Calculated properties

Within DFT (r2SCAN), Pt$_{3}$Pd$_{9}$Sr (space group C2/m) is found to have a reflectivity (450 nm) of 60 %, a reflectivity (550 nm) of 62 %, a reflectivity (633 nm) of 65 % and a reflectivity (650 nm) of 66 %.

Within DFT (r2SCAN), Sn$_{2}$AuLa$_{5}$ (space group Pbam) is found to have a reflectivity (450 nm) of 46 %, a reflectivity (550 nm) of 49 %, a reflectivity (633 nm) of 52 % and a reflectivity (650 nm) of 52 %.

Within DFT (r2SCAN), Hf$_{4}$SiC$_{2}$P (space group P$\bar{6}$m2) is found to have a reflectivity (450 nm) of 47 %, a reflectivity (550 nm) of 52 %, a reflectivity (633 nm) of 58 % and a reflectivity (650 nm) of 59 %.

Within DFT (r2SCAN), Nb$_{3}$Ta$_{2}$Zr (space group P4/mmm) is found to have a reflectivity (450 nm) of 48 %, a reflectivity (550 nm) of 49 %, a reflectivity (633 nm) of 60 % and a reflectivity (650 nm) of 61 %.

Within DFT (r2SCAN), Au$_{4}$PdIr$_{3}$La$_{8}$ (space group R$\bar{3}$m) is found to have a reflectivity (450 nm) of 34 %, a reflectivity (550 nm) of 49 %, a reflectivity (633 nm) of 71 % and a reflectivity (650 nm) of 71 %.

Within DFT (r2SCAN), Pd$_{6}$LiSi$_{4}$ (space group P$\bar{6}$m2) is found to have a reflectivity (450 nm) of 51 %, a reflectivity (550 nm) of 47 %, a reflectivity (633 nm) of 50 % and a reflectivity (650 nm) of 51 %.

AuCu$_{2}$Pt$_{3}$ (space group P$\bar{3}$m1) was studied in DFT (r2SCAN), where its reflectivity (450 nm) equals 60 %, its reflectivity (550 nm) equals 65 %, its reflectivity (633 nm) equals 69 % and its reflectivity (650 nm) equals 69 %.

Within DFT (r2SCAN), Ba3Pd4Al2 (space group C2/m) is found to have a reflectivity (450 nm) of 43 %, a reflectivity (550 nm) of 50 %, a reflectivity (633 nm) of 55 % and a reflectivity (650 nm) of 57 %.